Simulation summary

InGaZnO4 with an amorphous structure, Zn atom (neighbours O at 1.90, 1.97 and 2.03 Å; H at 1.65 Å; nearest metal Ga at 2.97 Å; 1.65 Å from the defect) at an O vacancy holding two H (charge +2; as one H on metal and a hydroxyl; the missing O was bonded to 3 In and 1 Zn; nearest metals Zn at 1.7 Å, In at 2.2 Å, In at 2.3 Å, In at 2.5 Å and Zn at 3.0 Å) by DFT (r2SCAN) (remark: such values missed their lab check; a learned potential made the glass) -> ⁶⁷Zn C_Q -20.3 MHz, EFG asymmetry parameter η 0.59